Relaxed structures from a DFT study of Ta on Hf's site near the interface of monoclinic HfO2(001) on amorphous SiO2

They can include metastable forms and reference structures, such as a clean host or a free molecule. Learned potentials proposed many of the starting structures, and made any amorphous part.

A periodic cell (Hf49O178Si39Ta, charge -1, net moment 2 μB), relaxed in HSE06:
267
Lattice="11.4649 0 0 0.1224 11.5557 0 0 0 26.6217" pbc="T T T"
O 0.525 4.06 0.043
O 10.509 1.813 0.115
O 2.874 8.657 0.098
O 7.899 8.784 0.094
O 3.457 11.313 0.1
O 1.124 6.779 0.171
O 6.202 4.161 0.313
O 2.781 2.282 0.505
O 9.64 5.297 0.501
O 0.57 9.34 0.514
O 7.456 0.238 0.644
Hf 5.68 11.391 0.722
O 5.2 7.059 0.989
Hf 9.966 9.002 0.979
Ta 3.225 6.754 1.099
Hf 0.801 2.236 1.229
Hf 7.792 4.473 1.264
Hf 9.126 0.779 1.413
Hf 4.757 3.206 1.403
Hf 0.146 5.58 1.555
Hf 6.727 7.919 1.64
Hf 2.409 10.087 1.566
O 1.205 0.322 1.791
O 8.328 2.668 1.829
O 3.601 4.805 1.786
O 5.877 9.73 1.912
O 10.621 7.351 1.988
O 5.505 1.444 2.386
O 7.743 6.163 2.45
O 10.131 10.687 2.398
O 0.922 3.78 2.545
O 3.286 8.428 2.638
O 10.833 1.753 2.746
O 8.61 8.669 2.718
O 6.327 4.013 2.839
O 1.675 6.307 2.784
O 3.885 10.984 2.772
O 10.329 5.114 3.214
O 8.166 0.557 3.303
O 3.564 2.825 3.255
O 1.232 9.746 3.281
Hf 2.68 4.63 3.649
O 5.953 7.605 3.564
Hf 0.222 0.005 3.652
Hf 7.158 2.283 3.696
Hf 9.497 6.977 3.686
Hf 4.858 9.347 3.748
Hf 3.989 1.043 4.037
Hf 10.881 3.366 4.147
Hf 1.795 7.944 4.135
Hf 8.672 10.286 4.089
Hf 6.328 5.697 4.175
O 1.948 0.781 4.425
O 8.875 3.043 4.513
O 4.36 5.355 4.528
O 6.671 10.061 4.474
O 11.232 7.568 4.556
O 5.878 1.313 5.057
O 1.322 3.639 5.106
O 8.23 5.931 5.115
O 10.551 10.553 5.051
O 3.671 8.24 5.192
O 11.163 1.469 5.342
O 6.626 3.768 5.399
O 2.083 6.089 5.403
O 8.961 8.387 5.375
O 4.387 10.716 5.357
O 3.612 2.035 5.926
O 1.379 8.979 5.923
O 8.297 11.297 5.941
O 10.514 4.395 5.955
O 5.976 6.577 6.08
Hf 1.608 1.745 6.274
Hf 8.501 4.059 6.335
Hf 10.866 8.625 6.325
Hf 6.3 10.969 6.294
Hf 3.945 6.359 6.374
Hf 9.918 0.42 6.702
Hf 5.33 2.755 6.719
Hf 3.124 9.656 6.746
Hf 0.795 5.067 6.766
Hf 7.714 7.35 6.782
O 8.986 2.24 7.14
O 6.724 9.122 7.109
O 2.149 11.447 7.051
O 4.378 4.531 7.161
O 11.327 6.858 7.229
O 10.891 10.282 7.646
O 6.223 1.057 7.673
O 1.666 3.363 7.719
O 8.585 5.661 7.771
O 4.014 7.96 7.787
O 4.8 10.524 7.94
O 0.118 1.296 7.953
O 7.039 3.63 8
O 2.46 5.923 8.037
O 9.37 8.197 8.034
O 8.844 0.087 8.527
O 2.019 9.303 8.512
O 4.296 2.434 8.555
O 11.167 4.709 8.614
O 6.686 7.041 8.695
Hf 7.925 1.874 8.897
Hf 5.683 8.807 8.937
Hf 1.101 11.116 8.866
Hf 3.333 4.208 8.967
Hf 10.247 6.512 9.051
Hf 4.717 0.599 9.285
Hf 9.391 9.836 9.349
Hf 0.172 2.899 9.365
Hf 7.114 5.208 9.426
Hf 2.504 7.556 9.446
O 2.72 0.256 9.674
O 7.405 9.544 9.732
O 9.651 2.441 9.877
O 5.108 4.9 9.867
O 0.538 7.11 9.918
O 11.265 10.133 10.203
O 6.599 0.844 10.261
O 2.028 3.179 10.312
O 8.971 5.38 10.397
O 4.435 7.738 10.402
O 0.477 0.993 10.548
O 7.348 3.293 10.534
O 5.151 10.228 10.518
O 2.84 5.601 10.633
O 9.703 7.912 10.735
O 4.33 1.618 11.078
O 2.119 8.84 11.107
O 8.98 10.954 11.141
O 11.262 3.88 11.253
Hf 2.332 1.21 11.522
O 6.725 6.124 11.528
Hf 9.227 3.633 11.579
Hf 4.722 5.93 11.617
Hf 7.073 10.461 11.6
Hf 0.123 8.257 11.699
Hf 6.141 2.203 11.791
Hf 10.764 11.536 11.823
Hf 3.858 9.47 11.896
Hf 1.564 4.593 12.022
Hf 8.42 7.035 12.378
O 7.536 8.763 12.38
O 3.029 11.144 12.356
O 5.018 3.858 12.489
O 1.466 6.875 12.564
O 11.03 9.843 12.71
O 9.644 1.649 12.803
O 2.548 2.893 12.849
O 7.21 0.675 12.883
O 7.623 3.075 13.043
O 4.004 7.724 13.011
O 9.358 4.949 13.085
O 5.464 10.509 13.09
O 0.691 0.654 13.156
O 10.491 7.078 13.183
O 3.295 5.398 13.263
Si 4.005 3.11 13.537
O 4.783 1.603 13.61
Si 8.254 1.708 13.643
Si 2.718 6.886 13.581
O 0.484 4.784 13.652
Si 10.597 5.585 13.929
Si 5.032 0.054 14.232
O 1.6 9.816 14.269
O 8.064 6.928 14.365
Si 0.817 11.272 14.458
O 3.909 3.537 15.048
O 2.293 7.397 15.062
O 10.777 11.012 15.06
O 3.923 11.057 15.078
O 8.196 1.684 15.269
O 6.133 0.25 15.387
O 10.415 5.379 15.531
Si 1.609 8.79 15.533
O 8.957 9.099 15.569
O 1.5 0.393 15.716
Si 8.216 7.652 15.773
O 11.529 8.643 15.961
Si 10.346 9.765 16.01
Si 6.888 1.387 16.23
Si 2.89 11.116 16.297
O 5.997 2.739 16.443
O 6.765 7.85 16.437
Si 4.604 3.582 16.487
O 2.453 9.587 16.675
O 4.772 5.152 16.803
O 9.017 6.872 16.978
Si 10.248 5.838 17.065
O 3.516 2.956 17.49
O 10.225 10.318 17.506
O 3.39 0.312 17.57
O 0.132 6.568 17.575
O 7.205 0.775 17.691
O 4.559 7.707 17.652
Si 6.068 8.313 17.799
Si 4.178 6.152 17.935
O 6.311 9.899 17.883
O 2.597 5.997 18.108
O 10.014 4.665 18.201
Si 3.06 1.689 18.36
O 1.486 1.721 18.681
Si 7.026 11.087 18.714
Si 1.185 6.373 18.773
Si 10.057 10.59 19.072
O 6.608 7.7 19.212
O 4.921 5.679 19.284
O 10.73 0.384 19.437
O 8.461 10.695 19.373
O 1.324 7.724 19.627
O 3.96 1.738 19.68
Si 10.694 4.381 19.677
O 0.634 5.188 19.723
Si 0.376 1.476 19.839
O 10.747 9.395 19.922
O 5.943 11.407 19.864
O 11.008 2.839 19.987
Si 6.093 6.439 20.084
O 7.334 5.453 20.315
O 1.817 10.136 20.443
Si 0.728 8.927 20.496
Si 4.811 0.806 20.678
O 9.756 4.864 20.901
O 1.181 1.012 21.183
O 3.672 0.003 21.541
O 5.82 1.746 21.494
Si 8.296 5.027 21.541
O 5.426 6.821 21.516
Si 2.192 11.25 21.575
O 5.179 4.203 22.021
O 0.556 8.49 22.046
O 7.718 3.617 22.147
Si 6.221 3.016 22.388
Si 5.011 5.705 22.62
O 8.288 6.225 22.65
O 1.7 10.629 23.004
O 3.55 5.873 23.216
Si 0.736 9.352 23.404
O 6.063 2.445 23.898
O 6.035 5.811 23.859
O 10.756 9.82 23.922
Si 7.404 6.623 23.971
O 7.083 8.175 24.233
O 10.119 0.691 24.343
O 11.222 2.965 24.417
O 1.73 4.617 24.367
O 8.265 10.394 24.492
O 3.546 1.406 24.598
O 1.34 8.454 24.592
Si 3.221 5.157 24.653
O 10.738 5.496 24.747
Si 9.788 10.754 24.802
Si 4.82 2.406 24.917
O 4.17 3.865 24.924
Si 0.34 4.335 25.059
Si 11.096 1.593 25.216
O 8.177 6.041 25.263
Si 7.252 9.404 25.3
O 1.135 1.051 25.655
O 5.936 10.203 25.728
Si 9.707 6.217 25.76
O 3.415 6.124 25.856
Si 2.768 1.076 25.985
O 10.137 7.731 25.988
Si 1.376 8.266 26.194
O 5.231 1.821 26.384
O 9.948 10.742 26.414

A periodic cell (Hf49O178Si39Ta, charge -1, net moment 2 μB), relaxed in HSE06:
267
Lattice="11.4649 0 0 0.1224 11.5557 0 0 0 26.6217" pbc="T T T"
O 10.479 1.818 0.096
O 0.483 4.033 0.084
O 1.022 6.646 0.099
O 7.909 8.827 0.109
O 3.405 11.243 0.063
O 6.146 3.831 0.213
O 2.936 8.492 0.167
O 2.756 2.251 0.511
O 0.644 9.242 0.506
O 7.458 0.273 0.594
O 9.587 5.317 0.585
Hf 5.699 11.374 0.663
O 5.959 6.3 0.955
Ta 4.026 6.888 0.999
Hf 10.007 9.01 0.965
Hf 0.767 2.212 1.228
Hf 7.57 4.606 1.196
Hf 9.085 0.862 1.421
Hf 4.666 3.146 1.358
Hf 0.133 5.587 1.593
Hf 2.406 10.051 1.553
Hf 6.827 7.934 1.677
O 1.188 0.285 1.783
O 8.279 2.769 1.819
O 3.707 4.936 1.764
O 5.867 9.732 1.88
O 10.631 7.371 2.019
O 5.457 1.443 2.354
O 10.11 10.716 2.392
O 0.924 3.755 2.541
O 7.833 6.17 2.622
O 3.317 8.33 2.586
O 10.817 1.748 2.745
O 8.593 8.681 2.705
O 6.258 4.056 2.803
O 3.847 10.956 2.779
O 1.594 6.253 2.885
O 3.511 2.84 3.209
O 8.126 0.588 3.28
O 10.375 5.139 3.291
O 1.256 9.721 3.271
O 5.851 7.566 3.471
Hf 2.662 4.652 3.638
Hf 0.347 11.547 3.64
Hf 7.159 2.348 3.651
Hf 9.502 6.97 3.718
Hf 4.846 9.356 3.727
Hf 3.982 1.057 4.014
Hf 1.781 7.912 4.134
Hf 8.672 10.315 4.072
Hf 10.883 3.37 4.154
Hf 6.345 5.697 4.187
O 1.944 0.785 4.412
O 8.87 3.052 4.52
O 4.34 5.39 4.506
O 6.667 10.027 4.457
O 11.245 7.582 4.588
O 5.872 1.34 5.023
O 10.548 10.558 5.039
O 1.326 3.658 5.104
O 8.242 5.939 5.188
O 3.661 8.264 5.17
O 11.168 1.469 5.339
O 4.393 10.734 5.343
O 6.619 3.798 5.376
O 2.089 6.1 5.437
O 8.96 8.4 5.374
O 3.609 2.058 5.893
O 1.379 8.99 5.926
O 8.292 11.316 5.911
O 10.52 4.371 5.986
O 5.974 6.628 6.051
Hf 1.608 1.753 6.265
Hf 8.504 4.067 6.344
Hf 10.871 8.63 6.332
Hf 6.299 10.975 6.276
Hf 3.95 6.369 6.371
Hf 9.915 0.427 6.696
Hf 5.33 2.759 6.697
Hf 3.122 9.667 6.733
Hf 0.797 5.072 6.777
Hf 7.723 7.358 6.797
O 2.155 11.461 7.046
O 8.986 2.239 7.14
O 6.737 9.143 7.112
O 4.391 4.544 7.152
O 11.327 6.861 7.242
O 10.891 10.295 7.643
O 6.222 1.063 7.651
O 1.67 3.365 7.717
O 8.59 5.662 7.802
O 4.014 7.973 7.775
O 4.802 10.532 7.929
O 0.117 1.302 7.95
O 7.038 3.634 7.99
O 2.469 5.925 8.049
O 9.373 8.201 8.042
O 8.831 0.084 8.513
O 4.293 2.434 8.531
O 2.023 9.311 8.509
O 11.179 4.716 8.632
O 6.674 7.04 8.686
Hf 7.925 1.877 8.89
Hf 5.682 8.816 8.929
Hf 1.102 11.122 8.862
Hf 3.339 4.212 8.964
Hf 10.251 6.515 9.064
Hf 4.718 0.604 9.272
Hf 9.391 9.843 9.348
Hf 0.175 2.899 9.366
Hf 7.12 5.211 9.431
Hf 2.505 7.563 9.443
O 2.723 0.259 9.67
O 7.409 9.532 9.738
O 9.652 2.442 9.874
O 5.113 4.896 9.865
O 0.545 7.114 9.926
O 6.599 0.845 10.248
O 11.266 10.138 10.2
O 2.034 3.181 10.309
O 8.974 5.383 10.416
O 4.435 7.741 10.395
O 0.482 0.995 10.55
O 7.351 3.295 10.529
O 5.153 10.23 10.511
O 2.846 5.6 10.636
O 9.71 7.909 10.744
O 4.332 1.625 11.066
O 2.12 8.842 11.11
O 8.981 10.959 11.136
O 11.267 3.871 11.259
Hf 2.338 1.21 11.518
O 6.728 6.129 11.527
Hf 9.232 3.631 11.581
Hf 4.724 5.929 11.615
Hf 7.077 10.453 11.598
Hf 0.128 8.253 11.708
Hf 6.144 2.201 11.783
Hf 10.767 11.535 11.823
Hf 3.861 9.469 11.891
Hf 1.57 4.59 12.022
Hf 8.43 7.031 12.385
O 7.551 8.764 12.39
O 3.035 11.145 12.353
O 5.025 3.854 12.487
O 1.474 6.872 12.568
O 11.026 9.842 12.711
O 9.646 1.644 12.803
O 2.554 2.889 12.848
O 7.21 0.672 12.876
O 7.625 3.071 13.038
O 4.012 7.719 13.003
O 9.367 4.936 13.097
O 5.468 10.502 13.084
O 0.689 0.641 13.163
O 10.5 7.067 13.19
O 3.305 5.391 13.263
Si 4.011 3.106 13.535
O 4.787 1.597 13.603
Si 8.254 1.703 13.639
Si 2.729 6.879 13.58
O 0.496 4.779 13.656
Si 10.606 5.574 13.939
Si 5.035 0.047 14.226
O 1.602 9.798 14.268
O 8.082 6.923 14.376
Si 0.816 11.253 14.462
O 3.919 3.526 15.048
O 2.312 7.383 15.064
O 3.926 11.047 15.07
O 10.784 10.985 15.079
O 8.195 1.677 15.265
O 6.136 0.238 15.382
O 10.429 5.36 15.542
Si 1.62 8.772 15.532
O 8.966 9.082 15.617
O 1.505 0.375 15.716
Si 8.23 7.629 15.795
O 11.543 8.612 15.962
Si 10.367 9.74 16.036
Si 6.893 1.37 16.229
Si 2.897 11.101 16.292
O 5.996 2.717 16.454
Si 4.604 3.563 16.492
O 6.775 7.813 16.454
O 2.465 9.571 16.672
O 4.774 5.131 16.817
O 9.028 6.84 16.996
Si 10.263 5.81 17.08
O 3.509 2.936 17.488
O 10.286 10.283 17.54
O 3.401 0.292 17.566
O 0.148 6.539 17.59
O 7.224 0.75 17.684
O 4.568 7.686 17.67
Si 6.078 8.292 17.81
O 6.325 9.878 17.881
Si 4.191 6.13 17.954
O 2.611 5.971 18.142
O 10.03 4.638 18.221
Si 3.068 1.665 18.362
O 1.499 1.685 18.704
Si 7.048 11.063 18.709
Si 1.194 6.352 18.795
Si 10.083 10.561 19.101
O 6.621 7.691 19.229
O 4.951 5.657 19.294
O 8.481 10.666 19.368
O 10.743 0.361 19.473
O 1.333 7.706 19.641
O 3.982 1.714 19.673
Si 10.705 4.355 19.701
O 0.638 5.175 19.751
Si 0.396 1.448 19.87
O 5.97 11.387 19.863
O 11.036 2.816 20.014
O 10.761 9.374 19.975
Si 6.107 6.431 20.102
O 7.352 5.456 20.357
Si 0.75 8.902 20.531
O 1.837 10.111 20.465
Si 4.833 0.784 20.672
O 9.761 4.825 20.927
O 1.206 0.981 21.213
O 5.836 1.735 21.484
O 5.422 6.817 21.526
O 3.826 11.535 21.541
Si 8.307 5.001 21.578
Si 2.224 11.22 21.597
O 5.167 4.195 22.01
O 0.612 8.451 22.08
O 7.705 3.596 22.174
Si 6.202 3.005 22.387
Si 5.004 5.693 22.619
O 8.307 6.176 22.71
O 1.77 10.584 23.031
O 3.545 5.856 23.225
Si 0.814 9.304 23.445
O 5.988 2.443 23.893
O 6.02 5.787 23.867
Si 7.401 6.575 24.014
O 10.838 9.794 23.955
O 10.143 0.678 24.322
O 7.111 8.135 24.258
O 11.303 2.96 24.419
O 3.442 1.419 24.549
O 1.701 4.771 24.472
O 8.323 10.354 24.473
O 1.427 8.398 24.626
Si 3.23 5.198 24.69
O 10.644 5.436 24.786
Si 9.843 10.733 24.796
Si 4.739 2.385 24.896
O 4.096 3.854 24.978
Si 0.318 4.352 25.11
Si 11.099 1.59 25.209
O 8.12 5.977 25.335
Si 7.291 9.393 25.287
O 1.109 1.019 25.693
O 5.959 10.192 25.674
O 3.562 6.209 25.849
Si 9.662 6.189 25.822
Si 2.75 1.041 25.977
O 10.067 7.717 25.996
Si 1.439 8.108 26.222
O 5.085 1.682 26.327
O 10.004 10.728 26.405

A periodic cell (Hf49O178Si39Ta, charge -2, net moment 1 μB), relaxed in HSE06:
267
Lattice="11.4649 0 0 0.1224 11.5557 0 0 0 26.6217" pbc="T T T"
O 0.523 4.067 0.046
O 10.511 1.815 0.117
O 2.87 8.669 0.096
O 7.896 8.788 0.093
O 3.459 11.32 0.102
O 1.121 6.785 0.168
O 6.201 4.172 0.309
O 2.774 2.29 0.501
O 9.636 5.303 0.499
O 0.566 9.347 0.519
O 7.456 0.241 0.648
Hf 5.677 11.4 0.738
O 5.199 7.07 0.982
Hf 9.962 9.009 0.988
Ta 3.222 6.763 1.096
Hf 0.798 2.242 1.239
Hf 7.788 4.481 1.269
Hf 9.122 0.787 1.424
Hf 4.758 3.219 1.412
Hf 0.147 5.589 1.564
Hf 6.723 7.925 1.647
Hf 2.408 10.095 1.576
O 1.205 0.331 1.792
O 8.327 2.675 1.825
O 3.599 4.814 1.786
O 5.875 9.737 1.91
O 10.618 7.356 1.985
O 5.503 1.449 2.383
O 7.74 6.17 2.449
O 10.129 10.693 2.396
O 0.921 3.787 2.546
O 3.284 8.435 2.64
O 10.83 1.759 2.749
O 8.608 8.676 2.719
O 6.323 4.018 2.835
O 1.681 6.314 2.785
O 3.886 10.992 2.771
O 10.333 5.125 3.218
O 8.168 0.568 3.309
O 3.566 2.835 3.257
O 1.231 9.757 3.283
O 5.952 7.616 3.565
Hf 0.218 0.016 3.665
Hf 7.157 2.294 3.707
Hf 2.676 4.637 3.661
Hf 9.495 6.987 3.697
Hf 4.857 9.357 3.758
Hf 3.986 1.051 4.049
Hf 1.793 7.955 4.145
Hf 8.669 10.293 4.104
Hf 10.879 3.374 4.161
Hf 6.328 5.703 4.184
O 1.945 0.791 4.423
O 8.872 3.055 4.508
O 4.355 5.375 4.514
O 6.666 10.077 4.47
O 11.23 7.582 4.551
O 5.879 1.324 5.056
O 1.325 3.652 5.103
O 8.231 5.944 5.113
O 10.551 10.568 5.052
O 3.67 8.255 5.192
O 11.163 1.482 5.346
O 6.623 3.779 5.388
O 2.082 6.101 5.398
O 8.961 8.4 5.372
O 4.384 10.729 5.357
O 3.611 2.036 5.927
O 1.376 8.988 5.925
O 10.513 4.393 5.963
O 8.296 11.291 5.954
O 5.974 6.58 6.076
Hf 1.606 1.754 6.287
Hf 10.862 8.637 6.336
Hf 6.295 10.979 6.308
Hf 8.493 4.054 6.352
Hf 3.942 6.368 6.381
Hf 9.907 0.442 6.726
Hf 5.336 2.764 6.731
Hf 0.792 5.084 6.777
Hf 7.71 7.361 6.793
Hf 3.123 9.667 6.759
O 2.145 11.454 7.048
O 8.961 2.236 7.13
O 4.364 4.535 7.138
O 6.718 9.133 7.098
O 11.324 6.872 7.221
O 6.216 1.06 7.673
O 1.662 3.372 7.713
O 10.889 10.289 7.652
O 8.588 5.664 7.768
O 4.012 7.968 7.784
O 4.795 10.527 7.94
O 0.121 1.305 7.954
O 7.027 3.636 7.982
O 2.459 5.935 8.03
O 9.367 8.206 8.031
O 2.019 9.312 8.516
O 8.864 0.109 8.556
O 4.295 2.451 8.552
O 11.193 4.743 8.62
O 6.687 7.069 8.677
Hf 5.681 8.818 8.944
Hf 1.095 11.127 8.876
Hf 7.91 1.885 8.954
Hf 3.334 4.222 8.97
Hf 10.238 6.521 9.068
Hf 4.722 0.614 9.295
Hf 0.18 2.922 9.374
Hf 7.123 5.223 9.424
Hf 9.397 9.842 9.364
Hf 2.501 7.561 9.454
O 2.717 0.257 9.668
O 7.411 9.553 9.723
O 9.656 2.55 9.782
O 5.08 4.964 9.824
O 0.534 7.127 9.918
O 6.592 0.799 10.249
O 11.278 10.138 10.214
O 2.054 3.178 10.309
O 8.965 5.44 10.416
O 4.426 7.75 10.399
O 7.246 3.418 10.503
O 5.155 10.222 10.524
O 0.471 1.003 10.555
O 2.814 5.609 10.636
O 9.71 7.94 10.729
O 4.352 1.602 11.08
O 2.119 8.833 11.116
O 8.996 10.939 11.156
O 11.271 3.843 11.26
Hf 2.358 1.209 11.514
O 6.704 6.138 11.512
Hf 9.162 3.535 11.567
Hf 4.716 5.913 11.612
Hf 7.084 10.446 11.612
Hf 0.126 8.254 11.707
Hf 6.228 2.184 11.793
Hf 10.774 11.537 11.844
Hf 3.866 9.459 11.897
Hf 1.553 4.569 12.024
Hf 8.431 6.99 12.334
O 3.033 11.133 12.35
O 7.547 8.735 12.358
O 5.042 3.864 12.466
O 1.457 6.877 12.583
O 11.049 9.841 12.729
O 2.571 2.878 12.848
O 7.244 0.609 12.942
O 9.678 1.627 12.866
O 4.005 7.712 13.012
O 7.603 3.055 13.139
O 9.329 4.922 13.06
O 5.469 10.482 13.102
O 0.711 0.646 13.17
O 10.482 7.05 13.166
O 3.289 5.386 13.264
Si 4.044 3.094 13.505
O 4.817 1.59 13.603
Si 2.719 6.873 13.581
Si 8.269 1.675 13.672
O 0.473 4.763 13.654
Si 10.568 5.545 13.898
Si 5.056 0.048 14.229
O 8.055 6.906 14.342
O 1.616 9.807 14.281
Si 0.829 11.261 14.465
O 3.949 3.523 15.022
O 2.309 7.383 15.071
O 10.793 10.999 15.079
O 3.933 11.062 15.073
O 8.219 1.644 15.307
O 6.127 0.238 15.419
O 10.391 5.349 15.512
Si 1.628 8.777 15.538
O 8.976 9.072 15.543
O 1.507 0.377 15.732
Si 8.218 7.633 15.741
O 11.551 8.634 15.98
Si 10.355 9.742 16.006
Si 6.899 1.373 16.244
Si 2.906 11.104 16.293
O 6.773 7.855 16.421
O 6.014 2.731 16.463
Si 4.619 3.568 16.468
O 2.48 9.573 16.679
O 4.771 5.14 16.799
Si 10.235 5.815 17.038
O 9.009 6.856 16.962
O 3.519 2.943 17.466
O 10.196 10.279 17.508
O 3.398 0.296 17.577
O 0.124 6.537 17.556
O 4.568 7.693 17.646
O 7.203 0.767 17.716
Si 6.078 8.299 17.786
Si 4.177 6.14 17.925
O 6.313 9.884 17.897
O 2.594 5.994 18.105
O 10 4.651 18.19
Si 3.066 1.683 18.344
O 1.491 1.722 18.671
Si 7.023 11.076 18.725
Si 1.173 6.359 18.756
Si 10.048 10.577 19.067
O 6.618 7.676 19.197
O 4.913 5.666 19.28
O 10.733 0.373 19.406
O 8.457 10.688 19.393
O 1.3 7.709 19.616
O 3.962 1.739 19.671
Si 10.683 4.37 19.661
O 0.625 5.174 19.71
Si 0.373 1.467 19.816
O 10.741 9.394 19.934
O 5.937 11.394 19.876
O 11 2.827 19.973
Si 6.089 6.424 20.073
O 7.326 5.433 20.311
O 1.818 10.119 20.438
Si 0.722 8.915 20.494
Si 4.805 0.806 20.673
O 9.75 4.852 20.892
O 1.17 0.999 21.165
O 3.663 0.005 21.534
O 5.813 1.746 21.493
Si 8.292 5.02 21.537
O 5.425 6.817 21.504
Si 2.184 11.242 21.564
O 5.178 4.203 22.02
O 0.557 8.481 22.046
O 7.715 3.612 22.15
Si 6.216 3.013 22.389
Si 5.009 5.707 22.615
O 8.282 6.226 22.639
O 1.693 10.627 22.994
O 3.546 5.875 23.207
Si 0.729 9.352 23.402
O 6.058 2.443 23.898
O 6.034 5.821 23.852
O 10.747 9.825 23.908
Si 7.405 6.63 23.965
O 7.083 8.182 24.23
O 10.118 0.694 24.343
O 11.223 2.967 24.422
O 1.726 4.623 24.366
O 8.261 10.398 24.49
O 3.544 1.411 24.6
Si 3.217 5.164 24.649
O 1.333 8.464 24.595
O 10.736 5.499 24.747
Si 9.785 10.757 24.801
Si 4.816 2.411 24.921
O 4.168 3.872 24.911
Si 0.338 4.339 25.064
Si 11.097 1.593 25.221
O 8.181 6.045 25.251
Si 7.248 9.412 25.304
O 1.134 1.044 25.646
O 5.934 10.213 25.729
O 3.415 6.134 25.845
Si 9.708 6.224 25.761
Si 2.764 1.08 25.989
O 10.134 7.739 25.985
Si 1.372 8.275 26.199
O 5.229 1.833 26.386
O 9.948 10.742 26.409
